Within ωB97M-V//ωB97X-D3(BJ), gaseous MnCp(CO)(OH2)⁻ (in loosely held pieces, anion of: aqua(carbonyl)(cyclopentadienyl)manganese) (remark: spin-contaminated) is found to have a 2S+1 (ground state) of 4.